{"formula": "orthorhombic silver sulphate", "sg": "Fddd", "case": "(001) surface plane, 12.3-Å-thick slab", "xc": "MACE-MPA-0 (machine-learned potential)", "surface energy γ [J m⁻²]": 0.28}
{"formula": "Co₃Fe₂Ni", "sg": "Pmm2", "case": "(110) surface plane, 4.0-Å-thick slab", "xc": "PBEsol", "work function φ [eV]": 4.99}
{"formula": "AlAs₂Ga", "sg": "Cm", "case": "substitutional germanium impurity at the gallium site (site 3 of 3), 1/9 substitution", "xc": "PBEsol", "remark": "doubtful", "substitution energy [eV]": 1.18}
{"formula": "stishovite (SiO2)", "sg": "P42/mnm", "xc": "PBE", "remark": "doubtful: it includes the strain energy of another functional's geometry", "E_form [eV/atom]": -2.61, "lab value": "formation enthalpy -874.4 kJ/mol (stishovite, 298 K)"}
{"formula": "thallium arsenic selenide", "sg": "R3m", "case": "substitutional titanium impurity at the thallium site, 1/12 substitution", "xc": "PBE", "remark": "doubtful: the moment doesn't fit the electron count, so bands are partly filled on this k-mesh", "calculated maximum gap around the Fermi energy [eV]": 0.314, "calculated ε(lowest unoccupied) − ε(highest occupied) [eV]": 0.000, "lab value": "undoped Tl3AsSe3 (R3m): band gap 1.3 eV"}
{"formula": "B2 cobalt aluminide", "sg": "Pm3̄m", "xc": "PBE", "remark": "doubtful", "electronic density of states near the Fermi level (within about 0.4 eV) [states/eV per atom]": 0.448}
{"formula": "AlGa₃N₂P₂", "sg": "Cm", "case": "neutral hydrogen interstitial, 32-atom simulation cell", "xc": "r²SCAN", "maximum atomic displacement in the host lattice [angstrom]": 0.603}
{"formula": "CdIn₄MgO₈", "sg": "F4̄3m", "xc": "PBE", "average volume per atom [Å^3/atom]": 14.1}